{"formula": "Ba2GeO4", "sg": "P21/c", "xc": "r2SCAN meta-GGA", "energy above hull [meV/atom]": 0.0, "cohesive energy [eV/atom]": 5.48, "density [g/cm³]": 5.72, "experiment": "Ba2GeO4 (orthorhombic, Pnma): density 5.71 g/cm³"}
{"formula": "potassium lithium europium fluoride (K5Li2EuF10)", "sg": "Pnma", "xc": "r2SCAN meta-GGA", "vibrational free energy (50 K) [meV/atom]": 43, "vibrational free energy (100 K) [meV/atom]": 40, "vibrational free energy (200 K) [meV/atom]": 25, "vibrational free energy (298 K) [meV/atom]": 1, "vibrational free energy (600 K) [meV/atom]": -115, "vibrational free energy (1000 K) [meV/atom]": -326}